First-principles data

crystal; space group; functional; volume [Å³/atom]
Y2Sn3; P4/m; r²SCAN; 26.5